First-principles data

Within r²SCAN+rVV10 on rescaled rev-vdW-DF2 geometries, outdiffusion of atomic fluorine at the aluminum/iridium-terminated IrAl(110) surface (2.0 F atoms/nm², from its most stable site 2.15 to 4.3 Å deep to that up to 2.15 Å deep) (remark: not checked against measurements) is found to have an overall barrier (without zero-point energy) of 0.00 eV.
Within optB88-vdW//rev-vdW-DF2, the dissociation of adsorbed MoO((CH3)3CN) into adsorbed MoO and adsorbed (CH3)3CN on Mo(110) (remark: this method puts whole depositions too far uphill; a ligand is bound by another atom than usual) is found to have a reaction energy (each species adsorbed separately) of 0.21 eV.
The reaction B-O + NH3 → B-NH2 + H-O of one molecule with one B-O bond in borophosphosilicate glass with a 3:2:14 molar ratio of boron to phosphorus to silicon (model composition Si28B6P4O75) (at one 1.36 Å bond picked as typical, with the attacked B bonded to 3 O, and the leaving O to 1 B and 1 Si at an angle of 127° to the bond) was studied in PBE0-D3(BJ) on r²SCAN+rVV10 geometries (remark: the glass is a bond-switching model), where its calculated gap of the cell at Γ (before the molecule comes) equals 7.73 eV, its calculated gap of the cell at Γ (with the molecule beside it, before it reacts) equals 7.75 eV, its calculated gap of the cell at Γ (at the transition state) equals 7.30 eV and its calculated gap of the cell at Γ (in the product) equals 7.41 eV.
Within ωB97X-D3(BJ), the product complex of the gas-phase ligand exchange NbCl5 + AlH(CH3)2 → NbHCl4 + Al(CH3)2Cl (singlet) is found to have a Nb-Cl distance (bond that the reaction breaks) of 2.55 Å, a Nb-Cl Mayer bond order (bond that the reaction breaks) of 0.62, a Al-H distance (bond that the reaction breaks) of 2.95 Å, a Al-H Mayer bond order (bond that the reaction breaks) of 0.00, a Nb-H distance (bond that the reaction forms) of 1.72 Å and a Nb-H Mayer bond order (bond that the reaction forms) of 0.94.